DFT results

We ran HSE06 on interstitial H near the Al$_2$O$_3$/In$_{0.5}$Ga$_{0.5}$As(110) interface (8.0 Å into the In0.5Ga0.5As from interface 2, the lower (110) face of In0.5Ga0.5As against Al2O3, bonded to 1 As at charge +1, bonded to 1 Ga at charge -1) (remark: one site in one model; one charge is only metastable; this method missed its lab check) and found that its transition level above valence band of In0.5Ga0.5As (+1/0) is 1.08 eV, its transition level below conduction band of In0.5Ga0.5As (+1/0) is -0.56 eV, its transition level above valence band of amorphous Al2O3 (+1/0) is 4.44 eV, its transition level below conduction band of amorphous Al2O3 (+1/0) is 1.00 eV, its transition level above valence band of In0.5Ga0.5As (+1/-1) is 0.71 eV and its transition level below conduction band of In0.5Ga0.5As (+1/-1) is -0.19 eV.